First-principles data

Within r2SCAN, Hf10SnO21 (hafnium tin oxide) (P-1) is found to have a net magnetic moment of 0.00 μB per atom.

hexagonal epsilon-NbN was studied in r2SCAN, where its elongation of the equilibrium shape equals 1.49, its flatness of the equilibrium shape equals 1, its share of the equilibrium shape on its main form of face equals 35 %, its mean surface energy of the equilibrium shape equals 1.62 J/m², its formation energy of a 5 nm particle equals -0.950 eV per atom and its sphericity of the equilibrium shape equals 0.93.

EuCdZn6Ni8(CN)32 (I-4) was studied in r2SCAN (remark: the magnetic order is undecided), where its largest atomic moment equals 6.63 μB, its magnetisation equals 0.05 T and its lead of parallel spins over the best other order equals 0.0 meV per magnetic atom.

NbZrBaRbO6 (P4/nmm) was studied in r2SCAN, where its formation energy equals -3.18 eV per atom.

intermetallic CaMnPt6Al2 (I4/mmm) was studied in r2SCAN, where its net magnetic moment equals 0.00 μB per atom.

AlNb3Hf2Si2As (Pnma) was studied in r2SCAN, where its formation energy equals -0.74 eV per atom.

intermetallic Rh2FeAl (Fm-3m) was studied in r2SCAN, where its largest atomic moment equals 3.44 μB, its magnetisation equals 0.99 T, its size of the spin polarisation at Fermi level equals 77 % and its lead of parallel spins over the best other order equals 117 meV per magnetic atom.

Ba6Al2Se9 (barium aluminum selenide) (I4/m) was studied in HSE06, where its calculated band gap equals 3.13 eV.